{"compound": "β-Ga2O3 (C2/m) with V on 4.17% of the Ga sites (1.6×10²¹ cm⁻³)", "system": "periodic array of neutral dopants, site beside 6 O, at the undoped r2SCAN lattice, site symmetry m, no spin-orbit coupling", "method": "HSE06 on r²SCAN geometries", "remark": "not checked against measurements; other states lie between the host-like edges", "computed change in the band gap on doping (between the host-like band edges) [eV]": 0.124, "computed gap between the doped cell's filled and empty bands (at the sampled k-points) [eV]": 2.586}
{"compound": "baddeleyite (zirconium(IV) oxide)", "system": "(Al(Zr) + H(i)) complex, charge +1, spin 1/2, about C1 symmetry, nucleus: O with 1 Al at 1.96 Å and 3 Zr at 2.14 to 2.34 Å, 2.7 Å from the atom with the most spin", "method": "PBEsol on HSE06 geometries", "remark": "a lower, rearranged state exists", "isotropic ¹⁷O hyperfine coupling a [MHz]": -2.75, "axial ¹⁷O hyperfine coupling b (A∥ = a + 2b) [MHz]": -6.69, "quadrupole coupling eQVzz/h of ¹⁷O [MHz]": 0.87, "net spin on the atom (in its Voronoi cell) [electrons]": 0.041}